According to PBE, monoclinic MgSc4In2HfO12 (space group C2) has a MgSc6HfO12–MgIn6HfO12 mixing energy (C2 endmembers as reference) of -5.159 meV/atom.